Computed values

With r²SCAN+U, we obtain for Cs2Mo2O7 (Cc) a density of 4.22 g/cm³ and an energy above competing phases of 35 meV/atom. With r²SCAN, we obtain for Be2 Ge1 O4 (P2_1/c) a density of 3.89 g/cm³, an energy above competing phases of 55 meV/atom and a cohesive energy of 5.70 eV/atom. As measured, Be2 Ge1 O4 (R-3) has a density of 3.868 g/cm³. Calculations on CaPt2AuB (calcium platinum gold boride) (Pmm2) with r²SCAN yield a density of 12.96 g/cm³, an energy above competing phases of 83 meV/atom, a cohesive energy of 5.25 eV/atom and a states at Fermi level of 0.21 per eV per atom. Calculations on B1 F1 S1 (P6_3mc) with r²SCAN+rVV10 yield a density of 2.52 g/cm³, an energy above competing phases of -9 meV/atom and a cohesive energy of 5.04 eV/atom. Calculations on SrPb3O (strontium lead oxide) (P4/nmm) with r²SCAN yield a density of 9.18 g/cm³, an energy above competing phases of 94 meV/atom and a states at Fermi level of 0.33 per eV per atom. Calculations on intermetallic MgSnBi2 (I-42d) with r²SCAN yield a density of 6.16 g/cm³ and a states at Fermi level of 0.003 per eV per atom. Calculations on intermetallic Sc2V11Ni3 (P4/mmm) with PBEsol yield a density of 6.44 g/cm³, an energy above competing phases of 36 meV/atom and a states at Fermi level of 1.27 per eV per atom. With r²SCAN, we obtain for NiCu3Ga4Al4 (P-43m) a density of 5.73 g/cm³, an energy above competing phases of 21 meV/atom, a cohesive energy of 3.74 eV/atom and a states at Fermi level of 0.28 per eV per atom.